Computed values

Task: estimate the rev-vdW-DF2 result for solid Hf(C11H19O4)2(NEt2)2 (C11H19O4 has SMILES CC(C)(C)OC(=O)C=C([O-])OC(C)(C)C) (molecular crystal, space group P-1, 4 formula units per primitive cell, an ordered model of a disordered crystal).
Answer: mean Hf–O bond distance 2.150 angstrom, mean Hf–N bond distance 2.064 angstrom, nearest O–H distance between neighboring molecules 2.32 angstrom, nearest C–H distance between neighboring molecules 2.64 angstrom and shortest intermolecular hydrogen–hydrogen contact distance 2.17 angstrom

Q: What does rev-vdW-DF2 give for solid Hf(C8H14NO2)2(OtBu)2 (C8H14NO2 has SMILES CC1(C)COC(C(C)(C)[O-])=N1) (molecular crystal, space group P21/c, 4 formula units per primitive cell)?
A: The mean Hf–O bond distance is 2.009 angstrom, the mean Hf–N bond distance is 2.367 angstrom, the nearest C–H distance between neighboring molecules is 2.72 angstrom, the shortest intermolecular hydrogen–hydrogen contact distance is 2.22 angstrom and the nearest O–H distance between neighboring molecules is 2.65 angstrom.

Task: estimate the rev-vdW-DF2 result for solid HfSn(OtBu)6 (molecular crystal, space group P3, 3 formula units per primitive cell).
Answer: mean Hf–O bond distance 2.121 angstrom, mean Sn–O bond distance 2.127 angstrom, mean bridged Hf-Sn distance 3.219 Å, shortest intermolecular hydrogen–hydrogen contact distance 2.13 angstrom, nearest C–H distance between neighboring molecules 2.82 angstrom and shortest intermolecular carbon–carbon contact distance 3.62 angstrom

Task: estimate the rev-vdW-DF2 result for solid Hf(C8H13O3)4 (C8H13O3 has SMILES CC([O-])=CC(=O)OC(C)(C)C) (molecular crystal, space group I41/a, 2 formula units per primitive cell, hypothetical packing copied from the Zr analogue).
Answer: mean Hf–O bond distance 2.181 angstrom, nearest O–H distance between neighboring molecules 2.56 angstrom, shortest intermolecular hydrogen–hydrogen contact distance 2.31 angstrom and nearest C–H distance between neighboring molecules 2.89 angstrom